First-principles data

GGA-PBEsol run on CaInAsO (space group #186) (remark: without LO-TO splitting) finished: ω_max(Γ) = 544 cm⁻¹